Simulation summary

platinum in place of an tungsten atom in amorphous W39Si23N38, mean over sites; PBEsol on r2SCAN geometries (remark: not checked against measurements; a learned potential made the glass; sites were chosen for an easy hop of the host's atom); barrier to jump into a neighbouring W vacancy: 1.26 eV